DFT results

formula & space group & case & method & result \\
\hline
cesium lanthanum telluride (CsLaTe2) & #160 & (11-20) face, 7.0 Å thick film & GGA-PBEsol & surface formation energy 0.47 J m-2 \\
Cu3Au-type VIr3 & - & - & BEEF-vdW & electronic density of states near the Fermi level (within about 0.4 eV) 0.719 states/eV per atom \\
ScAsSe & #62 & (001) face, 9.0 Å thick film & PET-OMAD-S (machine-learned potential) & surface formation energy 0.84 J m-2 \\
SnGeSi4N8 & Pm & Al substituting for Si (site 3 of 4), 1 in 8 & GGA-PBEsol & energy of substitution 1.61 eV \\
Cs4TeHI & #107 & (100) face, 8.5 Å thick film & HSEsol & electron affinity 1.57 eV \\
ordered Ge0.125Si0.875 & #166 & - & MS2 & electronic density of states near the Fermi level (within about 0.4 eV) 0.449 states/eV per atom \\
Mo2Si5C7 & #160 & phosphorus substitutional on silicon (site 4 of 5), 20% P-doped & OFR2 & electronic density of states near the Fermi level (within about 0.4 eV) 0.279 states/eV per atom \\
Ca-Ag compound Ca2Ag & - & (10-10) surface slab, ≈7 Å thick, Ca → Mg substitution at the outermost Ca sites & r2SCAN meta-GGA & calculated energy band gap 0.00 eV \\